| crystal | symmetry | functional | average distance d_avg from Hf to the 6 nearest atoms [angstrom] |
|---|---|---|---|
| orthorhombic HfZrTi₂O₈ (hafnium zirconium titanium oxide) | C222 | GGA-PBEsol | 2.055 |